Simulation summary

| formula | symmetry | system | method | remark | result |
|---|---|---|---|---|---|
| Al3Te2S | P-3m1, No. 164 | - | DFT (PBEsol) | doubtful | density of states N(E) averaged over approximately E_F ± 0.2 eV 0.447 states/eV per atom |
| titanium vanadium oxide TiVO4 | Cmmm, No. 65 | +3% uniaxial strain along [001] | optB88-vdW | - | density of states N(E) averaged over approximately E_F ± 0.2 eV 0.625 states/eV per atom; spin polarisation in the vicinity of the Fermi level 99.97 %; maximum local spin moment 0.962 Bohr magnetons |
| palladium nickel silicide PdNiSi2 | Pmc21, No. 26 | -2.4% uniaxial strain along [100], other dimensions held | DFT (PBEsol) | - | density of states N(E) averaged over approximately E_F ± 0.2 eV 0.279 states/eV per atom; σ_uniaxial (tensile > 0) -5.452 GPa |
| iridium monosilicide | F-43m, No. 216 | - | DFT (PBE) | - | density of states N(E) averaged over approximately E_F ± 0.2 eV 0.374 states/eV per atom; Fermi-surface average of v_F 8.397 10⁵ m/s |
| VWO5 | I4mm | on the lattice of SnWO5 | DFT (LDA) | - | density of states N(E) averaged over approximately E_F ± 0.2 eV 0.386 states/eV per atom; maximum local spin moment 0.000 Bohr magnetons |
| strontium lanthanum copper oxide SrLaCuO4 | I4mm, No. 107 | +3% biaxial strain in the (001) plane | DFT (PBEsol) | - | density of states N(E) averaged over approximately E_F ± 0.2 eV 0.224 states/eV per atom; strain energy per atom 13.86 meV/atom; mean in-plane stress (negative in compression) 5.812 GPa |
| Ti3Cu2Al2 | I4mm | -4.5% biaxial strain in the (001) plane, other dimensions held | DFT (r2SCAN) | - | density of states N(E) averaged over approximately E_F ± 0.2 eV 0.624 states/eV per atom; strain energy per atom 58.73 meV/atom; mean in-plane stress (negative in compression) -15.13 GPa |
| InIO3 | P6322, No. 182 | on the lattice of LiIO3 | DFT (PBEsol) | - | density of states N(E) averaged over approximately E_F ± 0.2 eV 0.279 states/eV per atom |